aqueous [WO2F(OH)2(H2O)]⁻, distorted octahedral, singlet by B3LYP-D4/C-PCM with no outer waters -> highest vibrational wavenumber in the harmonic approximation 3832 cm-1